compound	space group	functional	remark	formation energy [eV per atom]	experiment
cubic K2SiF6	-	LDA	-	-3.37	formation enthalpy -2956 kJ/mol (298 K)
magnesium tin oxide MgSnO2	Pm, monoclinic	LDA	doubtful: it includes the strain energy of another functional's geometry	-1.88	-
L11 NiCu	R-3m, rhombohedral	PBEsol	-	0.01	-
Cd5SSe2Te2	R3m	PBE	doubtful: it includes the strain energy of another functional's geometry	-0.37	-